First-principles data

β-Si3N4(0001) (NH2: 6.0/nm², NH: 6.0/nm²), reaction N-H* + B(OMe)3 → N-B(OMe)2* + MeOH (first ligand exchange), simulation cell of area 1.50 nm² by r2SCAN+rVV10 (remark: not checked against measurements) → adsorption energy before reaction (negative if bound) -0.57 eV, reaction energy (from the separated reactants to the separated products) 0.03 eV, reaction energy (from the separated reactants to the adsorbed products, before desorption) -0.30 eV, desorption energy of the gaseous product 0.34 eV
OH-terminated β-Ga2O3(010) with 5.8 terminal OH/nm² plus 5.8 bridging OH/nm², reaction O-ZnMe* + H2O → O-Zn(OH)* + CH4 (co-reactant's ligand exchange; following O-H* + ZnMe2 → O-ZnMe* + CH4; the grafted Zn is bonded to one O and two OH of the surface), surface supercell of 1.37 nm² by RPBE//r2SCAN+rVV10 (remark: not checked against measurements) → adsorption energy before reaction (negative if bound) -0.09 eV, reaction energy (from the separated reactants to the separated products) 0.28 eV, reaction energy (from the separated reactants to the separated products, at the best site found) -0.74 eV, reaction energy (from the separated reactants to the adsorbed products, before desorption) 0.49 eV, desorption energy of the gaseous product -0.21 eV
one H substituting for O in amorphous In-Sn-Zn oxide (In:Sn:Zn = 1:1:1), averaged over sites by HSE06 (remark: a learned potential made the glass; not checked against measurements; leaves out levels buried in the valence band, so may be too shallow; some of its traps are shallow in r2SCAN, and may ionise in a larger cell) → filled Kohn-Sham defect level relative to the conduction band minimum (charge -1) -0.62 eV
wurtzite gallium nitride, Ga-site Ag (Ag(Ga)), charge 0, spin 1, about Cs symmetry, nucleus: N with 3 Ga at 1.93 to 1.95 Å and 1 Ag at 2.18 Å, with the most spin, mean of 2 alike by r2SCAN on HSE06 geometries → quadrupole coupling eQVzz/h of ¹⁴N 2.24 MHz, net spin on the atom (in its Voronoi cell) 0.433 electrons
InAl3P4 (space group P-43m), Al-site Au (Au(Al)), alloy with ordered site occupancies by r2SCAN with HSE06 band edges → lowest stable charge -2 e
*Rh(CH2CHCH2)3 → *Rh(CH2CHCH2)2 + *CH2CHCH2 on Rh(111) (CH2CHCH2 precoverage 3.2 nm⁻²), A = 1.57 nm² by RPBE//rev-vdW-DF2 (remark: only an estimate, as no saddle converged) → energy of the transition state relative to the gas-phase reactant 3.42 eV
gas-phase protolysis Cu(P(CH3)3)Cp + HI → Cu(P(CH3)3)I + CpH by r2SCAN-D4//ωB97X-D3(BJ) (remark: the same calculation in ωB97M-V missed its lab check on activation energies) → activation enthalpy at 298 K (from separated reactants, singlet path) -0.4 kJ/mol
non-crystalline GeSe, reaction Ge-Se + H2O → Ge-OH + H-Se of one molecule with one Ge-Se bond, at one 2.47 Å bond picked as typical, with the attacked Ge bonded to 2 Se and 2 Ge, and the leaving Se to 3 Ge at angles of 111° and 116° to the bond by rev-vdW-DF2 on r2SCAN+rVV10 geometries (remark: not checked against measurements; a learned potential made the glass) → energy of the molecule beside the bond before it reacts (relative to the free gas and the empty glass) -0.17 eV
one H atom on free-standing monolayer h-BN, 21.8° tilt grain boundary (pentagons and heptagons, B–B bonds), relaxed defect asymmetric between its two sides, one designated the upper by RPBE-D3(0) on r2SCAN+rVV10 geometries (remark: barely checked against measurements) → binding energy (at its deepest site, against the free atom, positive if bound) 1.45 eV, energy relative to ½ H2 (at its deepest site) 0.83 eV, energy relative to an adatom on the pristine sheet (at its deepest site) -1.40 eV
reaction Ru(Cp)* + O* → Ru(cyclo[CCHCHCHCH])* + OH* on Ru(10-11) by harmonic transition-state theory on rev-vdW-DF2 (remark: this method missed its lab check on barriers; an adsorbate's ring lies on the surface, and has nearly left its metal) → log10 of the backward rate constant in s⁻¹ (300 °C, per site at unit coverages) 3.5
molybdenum phosphide (space group P-6m2), Mo-site Be (Be(Mo)), chemical potentials bounded by the elemental phases or spontaneous vacancy formation, competing compounds not considered by r2SCAN (remark: not checked against measurements) → solution energy (Mo-rich, Be from bulk Be) 2.76 eV, solution energy (P-rich, Be from bulk Be) 1.34 eV
previously bare (111) facet of bixbyite-phase Y2O3 on which O atoms at an areal density of 3.1 nm⁻² have each been replaced with 2 Br, reaction O(surface) + 2 HBr(g) → 2 Br(surface) + H2O(g), cell area 1.94 nm² by (RPA+rSE)@PBEsol//r2SCAN+rVV10 (remark: not checked against measurements; a rebuilt layer, which a real surface needn't reach; rSE may overbind here) → mean reaction energy (from zero up to this coverage) -3.05 eV
one Ne atom on free-standing graphene with a trivacancy by rev-vdW-DF2 on r2SCAN+rVV10 geometries (remark: r2SCAN+rVV10 missed its lab check on the few such cases measured; partly strain, at r2SCAN+rVV10's lattice constant) → energy relative to the free gas (at the transition state for passing through) 2.82 eV
bare diamond(100), with symmetric dimers (2×1), C atom (in C8H23HfN4; bonded to 2 H and N, and to C of the surface) of reacted Hf(NMe2)4 (split into C8H23HfN4 (on C) and H (on C)), surface coverage 0.99 nm⁻² by PBEsol ΔSCF on r2SCAN+rVV10 geometries (remark: its lab check passed, but had no case like this; other products may be lower) → core-level C 1s binding energy (from the vacuum level of the adsorbate-free surface, calibrated to one measured line) 291.17 eV, core-level C 1s binding-energy shift (relative to the substrate's own line) 0.10 eV
a-InGaZnO (In:Ga:Zn = 3:1:2), Zn atom (bonded to 4 O; 4.00 Å from the defect) at an O vacancy (charge 0; the missing O was bonded to 2 In, 1 Ga and 1 Zn; nearest metals In at 1.7 Å, Ga at 1.8 Å, In at 2.7 Å, Zn at 2.7 Å and Ga at 3.6 Å) by r2SCAN (remark: not checked against measurements; a learned potential made the glass; with the core hole its sign may differ) → initial-state Zn 1s binding-energy shift (relative to its element's mean in the defect-free film) -0.35 eV, initial-state Zn 1s binding-energy shift (relative to the same atom without the defect) 0.02 eV
diamond-cubic germanium, complex of a substitutional Ga atom and a substitutional In atom (Ga(Ge)–In(Ge)), spin-polarized, total moment 0 μB at charge state 0 and 1 μB at charge state -1 by HSE06 (remark: the pair isn't bound at some charges; from an extrapolated curve; such values missed their lab check) → relaxation energy (charge 0, from the geometry of charge -1) 0.11 eV, Huang Rhys factor (charge 0, from the geometry of charge -1) 8.0
clean hexagonal 4H-SiC(11-20), surface C atom (bonded to 3 Si, and to C of the adsorbate; level with the adsorbate-free surface's top heavy atom) beside intact adsorbed pyridine, surface coverage 0.93 nm⁻² by r2SCAN on r2SCAN+rVV10 geometries → Bader charge of C (ground state) -2.08 e, Bader charge of C (with the core hole, counting its charge) -1.99 e
CH3CHCH3(ads) on the mixed Ni–Si termination of NiSi(010) (unit cell edges b < a < c) by rev-vdW-DF2 (remark: this method missed its lab check) → formation energy (against CH4(g) and H2(g)) 0.95 eV
hafnium silicate (space group I41/amd), Hf-site Zn (Zn(Hf)), spin magnetic moments of 0 and 1 μB in charge states 0 and -1, respectively, metastable in charge state -1 by DD-r2SCAN (remark: one charge is never the lowest (negative U)) → transition level above valence band (0/-1) 1.90 eV, transition level below conduction band (0/-1) 6.68 eV
zinc-blende indium phosphide, complex of P-site O and In-site Si (O(P)–Si(In)), charge state +2 by r2SCAN → Bader charge of In (mean over 2 atoms 4.2 Å from the defect's centre) 0.83 e, Bader charge of P (mean over 2 atoms 4.7 Å from the defect's centre) -0.81 e, Bader charge of In (mean over 2 atoms 4.9 Å from the defect's centre) 0.83 e
layered hexagonal (held flat) Al0.75Sc0.25N with Si on 6.25% of the cation sites and compensating vacancies on 2.08% of the cation sites, clamped to the wurtzite phase's (0001) plane at -3% biaxial strain, one quasi-random Al32Sc12Si3N48 cell by HSE06 on r2SCAN+rVV10 geometries (remark: not checked against measurements) → energy relative to the wurtzite film 490.4 meV per formula unit
Mo3Al (space group Pm-3n), neutral vacancy on the Mo sublattice (V(Mo)), chemical potentials bounded by the elemental phases or spontaneous vacancy formation, competing compounds not considered by PBEsol on r2SCAN geometries (remark: not checked against measurements) → formation energy (Mo-rich) 3.35 eV, formation energy (Al-rich) 3.03 eV
cubic zinc-blende AlN with 4.17% of the cations substituted by Sr and 4.17% by Hf, zero pressure, one Al44Sr2Hf2N48 SQS by PBEsol (remark: not checked against measurements) → lattice constant a 4.445 Å
Mg3CdTe4 (space group P-43m), Mg-site Ca (Ca(Mg)), alloy with ordered site occupancies by HSE06 → only stable charge 0.00 e